DFT results

hexagonal hafnium diboride, -1.5% uniaxial strain along [0001] | GGA-PBEsol | density of electronic states g(E) within roughly 0.2 eV on either side of the Fermi level: 0.093 states/eV per atom | strain-induced change in total energy: 3.033 meV per atom | stress along the uniaxial loading direction (positive for tension): -6.499 GPa
Cd2SeTe (space group P4/nmm, tetragonal), started as Pmn21 | MACE-MPA-0 (machine-learned potential) (remark: doubtful: it includes the strain energy of another functional's geometry) | ΔH_f: -0.38 eV atom⁻¹
B2 PdCu | r²SCAN+rVV10 | bulk modulus B: 182 GPa
WMoO6, sheet | GGA-PBEsol (remark: doubtful) | valence band maximum below the vacuum level: 8.20 eV
TiVCo2Si2 (space group Pmc21), -1.2% uniaxial strain along [001] | GGA-PBE | density of electronic states g(E) within roughly 0.4 eV on either side of the Fermi level: 0.791 states/eV per atom | strain-induced change in total energy: 1.381 meV per atom | stress along the uniaxial loading direction (positive for tension): -2.820 GPa
Ir2Ni2SiGe3 (space group Pm) | PET-OMat-S (machine-learned potential) | bulk modulus B: 159 GPa
VHf2NbC4 (space group Pmmm), -2% biaxial strain in the (001) plane | r²SCAN | longest V–neighbour distance in the first coordination sphere: 2.203 Å | out-of-plane strain normal to (001): 1.109 %
Ba2CaOsO6 (space group Fm-3m), -1% biaxial strain in the (111) plane | GGA-PBEsol (remark: not the ground state) | net spin moment: 0.17 μB per atom
BaAuBi (space group P63/mmc, hexagonal), on the lattice of BaAgBi | MACE-MPA-0 (machine-learned potential) | Hill shear modulus: 18.23 GPa | VRH Young's modulus: 46.31 GPa | single-crystal elastic constant C11: 63.41 GPa | single-crystal elastic constant C12: 26.22 GPa | single-crystal elastic constant C13: 21.59 GPa | single-crystal elastic constant C33: 43.28 GPa
TiTeSe (space group P3m1), on the lattice of PdTeSe | optB88-vdW | Fermi velocity averaged over the Fermi surface: 2.006 10⁵ m/s
MnPtTe2 (space group Pmma), +2% uniaxial strain along [100] | r²SCAN (remark: doubtful: it relaxed to a cell whose proportions differ from the given one's by over 8%) | volume per atom: 22.9 Å^3/atom
Ta4Co6RuCu (space group Cm, monoclinic) | PET-OMat-S (machine-learned potential) | lowest zone-center optical phonon frequency (negative if imaginary): -60.01 cm^-1